Crystal, Space group, Theory, Heat of formation [eV atom⁻¹]
PrMnGeO5, P-1, r²SCAN+U, -2.60